Calculated properties

According to ωB97X-D3(BJ), gaseous TeH(SiMe3) (name: hydrido(trimethylsilyl)tellurium) has a Hirshfeld charge on the Te atom of -0.10 e, a Hirshfeld charge on the lone H on the central Te of 0.00 e and a Hirshfeld charge on the trimethylsilyl ligand of 0.10 e.
At the ωB97X-D3(BJ) level, gaseous Te(iPr)2 (name: diisopropyltellurium) shows a Hirshfeld charge on the Te atom of 0.04 e and a Hirshfeld charge on each isopropyl ligand of -0.02 e.
According to ωB97X-D3(BJ), gaseous TeHEt (name: ethylhydridotellurium) has a Hirshfeld charge on the Te atom of 0.03 e, a Hirshfeld charge on the lone H on the central Te of 0.00 e and a Hirshfeld charge on the ethyl ligand of -0.03 e.
At the ωB97X-D3(BJ) level, gaseous Te(iPr)F⁻ (doublet, anion of: fluoro(isopropyl)tellurium) shows a Hirshfeld charge on the Te atom of -0.24 e, a Hirshfeld charge on the isopropyl ligand of -0.28 e, a Hirshfeld charge on the F atom of -0.48 e, a Hirshfeld spin population on the Te atom of 0.74, a Hirshfeld spin population on the isopropyl ligand of 0.07 and a Hirshfeld spin population on the F atom of 0.18.
At the ωB97X-D3(BJ) level, gaseous TeHEt⁻ (doublet, in loosely held pieces, anion of: ethylhydridotellurium) shows a Hirshfeld charge on the Te atom of -0.81 e and a Hirshfeld spin population on the Te atom of 0.00.
According to ωB97X-D3(BJ), gaseous TeBr3 (name: tellurium tribromide) has a Hirshfeld charge on the Te atom of 0.42 e, a least positive Hirshfeld charge on one Br atom of -0.19 e, a most positive Hirshfeld charge on one Br atom of -0.04 e, a Hirshfeld spin population on the Te atom of 0.53, a lowest Hirshfeld spin population on one Br atom of 0.04 and a highest Hirshfeld spin population on one Br atom of 0.21.
According to ωB97X-D3(BJ), gaseous TeMeBr⁺ (doublet, cation of: bromo(methyl)tellurium) has a Hirshfeld charge on the Te atom of 0.69 e, a Hirshfeld charge on the methyl ligand of 0.16 e, a Hirshfeld charge on the Br atom of 0.14 e, a Hirshfeld spin population on the Te atom of 0.79, a Hirshfeld spin population on the methyl ligand of 0.05 and a Hirshfeld spin population on the Br atom of 0.16.
At the ωB97X-D3(BJ) level, gaseous TeHF (name: fluorohydridotellurium) shows a Hirshfeld charge on the Te atom of 0.22 e, a Hirshfeld charge on the H atom of 0.01 e and a Hirshfeld charge on the F atom of -0.23 e.
According to ωB97X-D3(BJ), gaseous TeOBr⁻ (singlet, anion of: bromooxotellurium) (remark: a ground state's spin is unsure) has a Hirshfeld charge on the Te atom of -0.06 e, a Hirshfeld charge on the O atom of -0.55 e and a Hirshfeld charge on the Br atom of -0.39 e.
According to ωB97X-D3(BJ), gaseous TeBr(NH2)⁻ (doublet, anion of: amidobromotellurium) has a Hirshfeld charge on the Te atom of -0.17 e, a Hirshfeld charge on the Br atom of -0.65 e, a Hirshfeld charge on the amido ligand of -0.18 e, a Hirshfeld spin population on the Te atom of 0.74, a Hirshfeld spin population on the Br atom of 0.21 and a Hirshfeld spin population on the amido ligand of 0.06.
At the ωB97X-D3(BJ) level, gaseous Te(NH2) (name: amidotellurium) shows a Hirshfeld charge on the Te atom of 0.02 e, a Hirshfeld charge on the amido ligand of -0.02 e, a Hirshfeld spin population on the Te atom of 0.80 and a Hirshfeld spin population on the amido ligand of 0.20.
According to ωB97X-D3(BJ), gaseous TeF3⁻ (singlet, anion of: tellurium trifluoride) has a Hirshfeld charge on the Te atom of 0.09 e, a least positive Hirshfeld charge on one F atom of -0.40 e and a most positive Hirshfeld charge on one F atom of -0.28 e.
According to ωB97X-D3(BJ), gaseous TeO⁻ (doublet, anion of: tellurium monoxide) has a Hirshfeld charge on the Te atom of -0.47 e, a Hirshfeld charge on the O atom of -0.53 e, a Hirshfeld spin population on the Te atom of 0.59 and a Hirshfeld spin population on the O atom of 0.41.
At the ωB97X-D3(BJ) level, gaseous Te(NH2)2⁺ (doublet, cation of: diamidotellurium) shows a Hirshfeld charge on the Te atom of 0.75 e, a least positive Hirshfeld charge on one amido ligand of 0.08 e, a most positive Hirshfeld charge on one amido ligand of 0.17 e, a Hirshfeld spin population on the Te atom of 0.64, a lowest Hirshfeld spin population on one amido ligand of 0.03 and a highest Hirshfeld spin population on one amido ligand of 0.33.
According to ωB97X-D3(BJ), gaseous TeH(SH)⁺ (doublet, cation of: hydrido(sulfanyl)tellurium) has a Hirshfeld charge on the Te atom of 0.63 e, a Hirshfeld charge on the lone H on the central Te of 0.08 e, a Hirshfeld charge on the sulfanyl ligand of 0.29 e, a Hirshfeld spin population on the Te atom of 0.68, a Hirshfeld spin population on the lone H on the central Te of 0.01 and a Hirshfeld spin population on the sulfanyl ligand of 0.31.
According to ωB97X-D3(BJ), gaseous Te(OH)(OMe) (name: hydroxo(methoxo)tellurium) has a Hirshfeld charge on the Te atom of 0.32 e, a Hirshfeld charge on the hydroxo ligand of -0.15 e and a Hirshfeld charge on the methoxo ligand of -0.17 e.
At the ωB97X-D3(BJ) level, gaseous Te(CF3)Cl (name: chloro(trifluoromethyl)tellurium) shows a Hirshfeld charge on the Te atom of 0.21 e, a Hirshfeld charge on the trifluoromethyl ligand of -0.09 e and a Hirshfeld charge on the Cl atom of -0.12 e.
At the ωB97X-D3(BJ) level, gaseous TeCl(OMe)⁻ (doublet, anion of: chloro(methoxo)tellurium) shows a Hirshfeld charge on the Te atom of -0.05 e, a Hirshfeld charge on the Cl atom of -0.57 e, a Hirshfeld charge on the methoxo ligand of -0.38 e, a Hirshfeld spin population on the Te atom of 0.82, a Hirshfeld spin population on the Cl atom of 0.05 and a Hirshfeld spin population on the methoxo ligand of 0.13.
At the ωB97X-D3(BJ) level, gaseous Te(SiMe3)F (name: fluoro(trimethylsilyl)tellurium) shows a Hirshfeld charge on the Te atom of 0.11 e, a Hirshfeld charge on the trimethylsilyl ligand of 0.13 e and a Hirshfeld charge on the F atom of -0.24 e.
At the ωB97X-D3(BJ) level, gaseous TeOCl2⁺ (doublet, cation of: dichlorooxotellurium) shows a Hirshfeld charge on the Te atom of 0.89 e, a Hirshfeld charge on the O atom of -0.05 e, a Hirshfeld charge on each Cl atom of 0.08 e, a Hirshfeld spin population on the Te atom of 0.04, a Hirshfeld spin population on the O atom of 0.91 and a Hirshfeld spin population on each Cl atom of 0.03.
At the ωB97X-D3(BJ) level, gaseous TeHCl⁻ (doublet, anion of: chlorohydridotellurium) shows a Hirshfeld charge on the Te atom of -0.35 e, a Hirshfeld charge on the H atom of -0.03 e, a Hirshfeld charge on the Cl atom of -0.61 e, a Hirshfeld spin population on the Te atom of 0.73, a Hirshfeld spin population on the H atom of 0.01 and a Hirshfeld spin population on the Cl atom of 0.26.
At the ωB97X-D3(BJ) level, gaseous Te(SH)⁺ (triplet, cation of: (sulfanyl)tellurium) (remark: a ground state's spin is unsure) shows a Hirshfeld charge on the Te atom of 0.71 e, a Hirshfeld charge on the sulfanyl ligand of 0.29 e, a Hirshfeld spin population on the Te atom of 1.64 and a Hirshfeld spin population on the sulfanyl ligand of 0.36.
According to ωB97X-D3(BJ), gaseous TeHEt⁺ (doublet, cation of: ethylhydridotellurium) has a Hirshfeld charge on the Te atom of 0.71 e, a Hirshfeld charge on the lone H on the central Te of 0.07 e, a Hirshfeld charge on the ethyl ligand of 0.22 e, a Hirshfeld spin population on the Te atom of 0.92, a Hirshfeld spin population on the lone H on the central Te of 0.01 and a Hirshfeld spin population on the ethyl ligand of 0.07.
At the ωB97X-D3(BJ) level, gaseous TeOF3⁻ (singlet, anion of: trifluorooxotellurium) shows a Hirshfeld charge on the Te atom of 0.54 e, a Hirshfeld charge on the O atom of -0.51 e, a least positive Hirshfeld charge on one F atom of -0.38 e and a most positive Hirshfeld charge on one F atom of -0.27 e.